DFT results

r²SCAN predicts that As-substituted ZnO (P63mc, Zn-site dopant fraction 2.78%, dopant concentration 1.2×10²¹ cm⁻³) (supercell with periodic neutral dopants, lattice constants from r2SCAN for the undoped host, m site, no spin-orbit) (remark: not checked against measurements; another form is close in energy, and other methods may prefer it) has an Ev(doped) − Ev(undoped) for the lowest sublevel of the split edge of -0.029 eV, a spectral weight of the lowest VBM-derived level of 42 %, a change in energy with doping of the next-to-lowest level arising from valence band edge splitting of 0.022 eV and a share of the valence-band-edge spectral weight in the second-lowest split level of 40 %. HSE06 on r²SCAN geometries gives substitutional Si_(1−x)Cd_x (Fd-3m, x = 3.12%, [Cd] = 1.5×10²¹ cm⁻³) (periodic neutral impurities, r2SCAN lattice of the undoped host, spin-orbit coupling neglected) (remark: not checked against measurements; its carriers are neither clearly free nor bound; the valence band edge is ill-defined) a doping-induced shift of the lowest level of the split valence band edge (minority spin) of -0.567 eV, a minority-spin spectral weight of the lowest VBM sublevel of 42 %, a doping-induced energy shift of the second-lowest VBM sublevel, minority spin of 0.925 eV and a host VBM character of the second-lowest VBM-derived minority-spin level of 53 %. r²SCAN gives Si3Ge:In (P-4m2, [In] = 1.9×10²⁰ cm⁻³, 0.521% of Si sites) (ordered alloy, neutral dopants (periodic supercell), site neighbored by 2 Si and 2 Ge, pristine r2SCAN lattice, site symmetry mm2, spin-orbit coupling excluded) (remark: not checked against measurements; another form is close in energy, and other methods may prefer it) an Ev(doped) − Ev(undoped) for the lowest sublevel of the split edge of -0.194 eV, a spectral weight of the lowest VBM-derived level of 16 %, a change in energy with doping of the next-to-lowest level arising from valence band edge splitting of 0.071 eV and a share of the valence-band-edge spectral weight in the second-lowest split level of 83 %. r²SCAN predicts that R3m InGaZnO4 with 11.1% of the Ga atoms replaced by Se (1.4×10²¹ cm⁻³) (crystal with separate Ga and Zn layers, neutral dopants in a periodic supercell, undoped r2SCAN lattice parameters, Cs site symmetry, without SOC) (remark: not checked against measurements; another form is close in energy, and other methods may prefer it) has a doping-induced shift of the lowest level of the split valence band edge (minority spin) of -0.158 eV, a minority-spin spectral weight of the lowest VBM sublevel of 8 %, a doping-induced energy shift of the second-lowest VBM sublevel, minority spin of 0.001 eV and a host VBM character of the second-lowest VBM-derived minority-spin level of 84 %. TASK on r²SCAN geometries predicts that Zn2SnO4 (P4122) doped with 1.5×10^21 cm^-3 In on Zn sites (6.25% substitution) (uncharged dopants in a regular array, each next to 6 oxygen atoms, r2SCAN lattice as before doping, point symmetry 2 at the dopant, SOC ignored) (remark: not checked against measurements; another form is close in energy, and other methods may prefer it) has an Ev(doped) − Ev(undoped) for the lowest sublevel of the split edge of -0.249 eV, a spectral weight of the lowest VBM-derived level of 12 %, a change in energy with doping of the next-to-lowest level arising from valence band edge splitting of -0.061 eV, a share of the valence-band-edge spectral weight in the second-lowest split level of 46 %, a doping-induced shift of the third-lowest level into which the valence band edge splits of 0.000 eV and a spectral weight of the third-lowest component of the split valence band edge of 33 %. TASK on r²SCAN geometries gives anatase TiO2 (I41/amd) doped with Cl on 1.56% of the O sites (9.1×10²⁰ cm⁻³) (supercell with periodic neutral dopants, lattice constants from r2SCAN for the undoped host, m site, no spin-orbit) (remark: not checked against measurements; another form is close in energy, and other methods may prefer it) an Ev(doped) − Ev(undoped) for the lowest sublevel of the split edge of -0.092 eV, a spectral weight of the lowest VBM-derived level of 24 %, a change in energy with doping of the next-to-lowest level arising from valence band edge splitting of -0.022 eV and a share of the valence-band-edge spectral weight in the second-lowest split level of 62 %. TASK on r²SCAN geometries predicts that Fd-3m Ge_(1−x)Cd_x with x = 0.781% (3.4×10²⁰ substitutional Cd atoms per cm³) (periodic dopants in charge state q = 0, undoped lattice parameters from r2SCAN, w/o SOC, CB edge taken as Ec(L)) (remark: not checked against measurements) has an Ev(doped) − Ev(undoped) for the lowest sublevel of the split edge of -0.408 eV, a spectral weight of the lowest VBM-derived level of 24 %, a change in energy with doping of the next-to-lowest level arising from valence band edge splitting of 0.216 eV and a share of the valence-band-edge spectral weight in the second-lowest split level of 75 %.